Computed values

interstitial O in a-InGaZnO₄ cooled at a rate of 270 K ps⁻¹, at a site where it rests at charge 0 as a peroxide ion, with O bonded to Ga at 1.98 Å, Ga at 2.12 Å, and O bonded to In at 2.09 Å, In at 2.22 Å by hybrid DFT (HSE06) (remark: a learned potential made the glass; not checked against measurements, and a related check on crystals missed; a single hole may be bound too weakly; one site in one model; a lower form of another sort isn't counted) → (0/-1) level's depth below the conduction band minimum 0.71 eV, (-1/-2) level's depth below the conduction band minimum 1.79 eV, (0/-1) level relative to the valence band maximum 1.61 eV, (-1/-2) level relative to the valence band maximum 0.53 eV
Ti(C5Me5)(OMe)3 adsorbed on α-cristobalite SiO2(101) with 4.9 single silanols per nm², associative (non-dissociative) adsorption at 0.61 nm⁻² by r²SCAN+rVV10 → slab deformation energy 0.41 eV, adsorbate distortion energy 0.28 eV, interaction energy between the deformed adsorbate and the deformed surface -1.99 eV, Ec^nl contribution to E_ads -0.51 eV
ethanol/Pt(111) adsorption system with a clean substrate surface, associative (non-dissociative) adsorption at 0.94 nm⁻² by r²SCAN+rVV10 → slab deformation energy 0.03 eV, adsorbate distortion energy 0.03 eV, interaction energy between the deformed adsorbate and the deformed surface -0.89 eV, Ec^nl contribution to E_ads -0.34 eV
3C-SiC, arsenic substitutional on silicon, charge state +1, free-carrier scattering neglected, defect concentration 1 × 10²⁰ cm⁻³ by HSE06 (partly with r²SCAN force constants) + T-matrix and Boltzmann transport (remark: the same calculation in r2SCAN missed its lab check on dopants that give free carriers; the defect's scattering is probably a little low; may not be converged in the phonon mesh) → 200 K lattice thermal conductivity 405 W/(m K), 400 K lattice thermal conductivity 212 W/(m K), 600 K lattice thermal conductivity 148 W/(m K)
amorphous multicomponent oxide with In, Ga and Zn cations in a mole ratio of 3:1:2, O atom (bonded to 3 In and 1 Zn; 3.63 Å from the defect) at an O vacancy (charge +2; the missing O was bonded to 1 In and 3 Zn; nearest metals Zn at 2.2 Å, In at 2.3 Å, Zn at 2.5 Å, Zn at 2.5 Å and Zn at 3.4 Å) by DFT (r2SCAN) (remark: such values missed their lab check; a learned potential made the glass) → ¹⁷O NMR quadrupolar coupling parameter C_Q 1.44 MHz, asymmetry ηQ of the quadrupole coupling tensor 0.76
Pt(MeCp)Me3 adsorbed on hydroxylated anatase TiO2(001), with 4.7 terminal OH per nm², associative (non-dissociative) adsorption at 0.78 nm⁻² by RPBE-D3//r²SCAN+rVV10 (remark: not checked against measurements; the real surface's reconstruction is left out) → adsorption energy, negative when adsorption is favourable -0.83 eV
a 3-atom Mn cluster on monolayer WSe2, unreacted with the surface by DFT-PBEsol (remark: the same calculation in r2SCAN+rVV10 missed its lab check; the heaped form may be barely stable, or a saddle) → energy of the heaped or upright form less the flat-lying form -0.36 eV
5-cation-layer unsupported (011) slab of polar Pmn2_1 HfO₂, indexed on a 3.4 × 5.1 × 3.8 Å cell, with 2 H2O taken up on each face per 43 Å² cell, faces named by its polarization as cut by one-shot HSE06 on r²SCAN+rVV10 orbitals and geometries (remark: the same calculation in r2SCAN+rVV10 missed its lab check; the film left that phase as it relaxed, and what it became depends on the search; rough, as the bare film leaves this phase) → average adsorption energy E_ads per H₂O molecule, referenced to the clean slab (negative if favourable) -1.238 eV
hydroxylated wurtzite ZnO(0001) (5.6 bridging OH per nm²) with adsorbed H₂O, associative (non-dissociative) adsorption at 0.92 nm⁻² by RPBE-D3//r²SCAN+rVV10 (remark: not checked against measurements; the slab has an unscreened polarization field; a bond of the surface opens) → adsorption energy, negative when adsorption is favourable -1.22 eV
Co_4/θ-TaN(0001)-Ta (clean surface, Ta-terminated), minimum-energy surface-parallel geometry by DFT-PBEsol (remark: its magnetic state differs between methods) → closest Co···Co contact within the cluster 2.52 Å, shortest distance to a surface Ta atom 2.38 Å, Bader charge transfer from the cluster to the support (positive when the cluster loses electrons) -2.02 e, Hirshfeld-partitioned net spin moment on the supported cluster 1.4 μB, adhesion energy of the cluster to the support, without cluster relaxation energy (positive = attractive) 16.45 eV
iPrOH adsorbed on Mo(110), with half a layer of O in threefold hollows (2×1), associative (non-dissociative) adsorption at 0.89 nm⁻² by rev-vdW-DF2 → d_min(O_ads-Mo_surf) 2.37 Å
amorphous In-Zn oxide (In:Zn = 1:5), Zn atom (bonded to 4 O; 3.13 Å from the defect) at an O vacancy holding one H (charge +1; as H on metal; the missing O was bonded to 4 Zn; nearest metals Zn at 1.9 Å, Zn at 2.0 Å, Zn at 2.0 Å, Zn at 2.8 Å and Zn at 3.1 Å) by DFT (r2SCAN) (remark: such values missed their lab check; a learned potential made the glass) → ⁶⁷Zn NMR quadrupolar coupling parameter C_Q 12.4 MHz, asymmetry ηQ of the quadrupole coupling tensor 0.59